BeGaAlSe4 (I-4)
functional: DD-r2SCANH
computed min. direct gap: 3.252 eV

zinc-blende MgSe (F-43m), +2.25% biaxial strain in the (111) plane
functional: PBEsol+D3(BJ)
computed min. direct gap: 2.369 eV
experiment: unstrained MgSe (zinc blende, F-43m): band gap 4.05 eV (300 K)

monoclinic WO3 (P21/c), -3% uniaxial strain along [100]
functional: HSE06
computed min. direct gap: 3.109 eV
experiment: unstrained WO3 (P21/c): smallest direct gap 3.5 eV (direct optical gap, photoelectrochemical)

hexagonal diamond silicon (P6_3/mmc)
functional: CAM-B3LYP
computed min. direct gap: 4.511 eV
experiment: Si (phase not stated): smallest direct gap 3.4 eV (4.2 K, at the Γ point)